Simulation summary

DD-RSH-CAM run on MoPbO4 in P213 finished: calculated band gap = 6.60 eV
HSE12s run on BaSrMnTeO6 in F-43m (remark: not the ground state) finished: calculated band gap = 3.12 eV
DFT-LDA run on tetragonal Na₂CsNbO₄ in I4̄2m, under biaxial strain of -2% in the (001) plane finished: calculated band gap = 3.93 eV
HSE06 hybrid DFT run on tetragonal Pb₄ZnTeSe₄ in I4/m finished: calculated band gap = 0.72 eV
HSE06 hybrid DFT run on tetragonal Zr₂RuZn₂ in I4/mmm finished: calculated band gap = 0.00 eV
B3PW91 run on tetragonal Li₃NbO₄ in I4/mmm finished: calculated band gap = 2.94 eV
HSE06 hybrid DFT run on monoclinic In₂Al₃GaAs₄P₂ in Cm, under 4 GPa pressure finished: calculated band gap = 1.47 eV
HSE06 hybrid DFT run on cubic NbRu₂Mn in Fm3̄m finished: calculated band gap = 0.00 eV
LC-ωPBE run on triclinic In₂AuAlSb₂P₂ in P1 finished: calculated band gap = 5.13 eV
HSE06 hybrid DFT run on cubic ZrMnCoGe in F4̄3m, +3% (001) biaxial strain, out-of-plane dimension fixed finished: calculated band gap = 1.01 eV
HSE06 hybrid DFT run on trigonal CuIn₂SnBi in P3m1, in the AuIn₂SnBi lattice finished: calculated band gap = 0.00 eV
HSE06 hybrid DFT run on cubic NbPt₃ in Pm3̄m, +1% (001) biaxial strain, out-of-plane dimension fixed finished: calculated band gap = 0.00 eV